DFT (PBEsol) predicts that Al3CuLa2CaGe2 [No. 38] has a formation energy from the elements of -0.58 eV per atom.
SCAN predicts that Pd2ScY [No. 225] has a formation energy from the elements of -0.97 eV per atom.